| Compound | Space group | Case | Method | Remark | Result |
|---|---|---|---|---|---|
| Cr3Si-type OsMo3 | - | (100) surface plane, slab: large | BEEF-vdW, on RPBE's structures | - | BEEF-vdW nitrogen adsorption energy E_ads -1.81 eV; BEEF-vdW oxygen adsorption energy E_ads -1.54 eV; ΔE_N* − ΔE_O* from BEEF-vdW -0.27 eV |
| Bi3Ba7KTe3 | #146 | neutral Te vacancy | r2SCAN+rVV10 | - | total magnetic moment change ΔM upon vacancy formation 0.00 Bohr magnetons |
| Al2Te3 | #9 | - | r2SCAN+rVV10 | - | cell volume per atom 32 A^3/atom |
| TiNi6Pt4ZnAl8 | I-4 | - | DFT-PBEsol | - | computed energy gap 0.0 eV |
| GaZn4SbSe8 | #81 | - | r2SCAN+rVV10 | - | compression modulus 44 GPa |
| Al6CuNiCo2 | #156 | slab: large | DFT-r2SCAN | - | adsorption energy E_ads of H at the r2SCAN level -0.69 eV; energy of adsorption of CH3 (r²SCAN meta-GGA) 0.16 eV |
| BaB3N4H | #62 | - | DFT-HSE06 | - | computed minimum vertical gap between the valence and conduction bands 3.79 eV |
| InVCo2 | #225 | - | DFT-r2SCAN | - | compression modulus 173 GPa |
| SnHf3N2 | #194 | - | DFT-r2SCAN | - | magnetic moment per atom 0.0 μ_B/atom |
| RbKNaTlF6 | P21 | - | derived from HSE06, and from the study of self-trapping (r2SCAN, with the carrier's self-interaction removed), with any spin-orbit correction | - | computed bandgap with any SOC correction, minus the depth of the electron polaron level 1.94 eV |
| FeAlSi4O11 | P1 | - | r2SCAN+U | - | ΔH_f -2.9 eV/atom |
| RuCo2W | #63 | - | DFT-r2SCAN | - | cell volume per atom 12 A^3/atom |
| CoGd3 | #62 | - | DFT-r2SCAN | the magnetic order is undecided | maximum magnetic moment on an individual atom 7.27 Bohr magnetons; magnetization 0.00 T; magnitude of the spin polarisation P at the Fermi energy 0.00 % |
| Zr3B2N2 | #166 | - | DFT-r2SCAN | - | ΔH_f -1.6 eV/atom |
| beta-Li2TiO3 | C2/c | (13-3) surface | DFT-r2SCAN | - | ionization potential (IP) 6.2 eV |
| Hg2Pt3Ni2 | #65 | - | DFT-r2SCAN | the magnetic order is undecided | magnetic moment per atom 0.4 μ_B/atom |
| MoHf4C5 | #12 | isolated Cu solute atom | DFT-r2SCAN | - | copper heat of solution 1.99 eV; Cu solution enthalpy at saturation 1.99 eV; volume change per Cu solute atom 9.6 Å3; solution enthalpy difference (at saturation minus from the element) 0.00 eV |
| ordered Cs1.875Na0.125PdI2Cl4 | #8 | - | HSEsol | - | cell volume per atom 33 A^3/atom |
| Sn2YLuBaSe | #59 | - | DFT (LDA) | - | cell volume per atom 28 A^3/atom |
| Cd3TeSe2 | #43 | - | r2SCAN+rVV10 | - | ΔH_f -0.6 eV/atom |
| Fe5Sn7 | I4mm | - | DFT-r2SCAN | - | maximum magnetic moment on an individual atom 2.64 Bohr magnetons; magnetization 0.00 T; magnitude of the spin polarisation P at the Fermi energy 0.00 %; ferromagnetic stabilization energy relative to the lowest competing magnetic order -10 meV per magnetic atom |
| Co(PO2Cl2)Cl·H2O | #14 | - | r2SCAN+U+rVV10 | - | calculated density 2.76 g/cm³; energy relative to the most stable decomposition products 72 meV/atom |
| CoNi5Sn2 | Amm2 | - | DFT-r2SCAN | - | cell volume per atom 13 A^3/atom |
| VTaZn2La4O12 | #2 | - | DFT-r2SCAN | the magnetic order is undecided | maximum magnetic moment on an individual atom 1.47 Bohr magnetons; magnetization 0.09 T; ferromagnetic stabilization energy relative to the lowest competing magnetic order -4 meV per magnetic atom |
| AgNa2As | #62 | - | r2SCAN+rVV10 | - | magnetic moment per atom 0.0 μ_B/atom |
| IrAlLa2O6 | #14 | neutral O vacancy | DFT-r2SCAN | - | total magnetic moment change ΔM upon vacancy formation 0.00 Bohr magnetons |
| ordered ZrW1.25Mo0.75 | #166 | (11-26) surface plane | DFT-r2SCAN | - | E_surf 3.0 J m-2 |
| Al5Ga6InO18 | #143 | - | DFT-r2SCAN | - | ionisation energy of a hydrogen-like donor 36.5 meV; effective donor Bohr radius a_D 15.6 Å; total (electronic + ionic) dielectric constant ε_0 for screening of a point charge 12.5 |
| Th2Zn6Lu2O6S7 | #156 | (11-21) surface plane | DFT-r2SCAN | - | E_surf 0.8 J m-2 |
| V6Ca10O25 | #174 | (11-21) surface plane | DFT-r2SCAN | - | E_surf 0.8 J m-2 |
| Pt3Ta | #194 | - | DFT-r2SCAN | - | calculated density 20.39 g/cm³; cohesive energy per atom 6.99 eV/atom; DOS at E_F 0.45 per eV per atom |
| Cu2KSi2 | #139 | (103) surface plane | DFT-r2SCAN | - | electron work function 2.8 eV |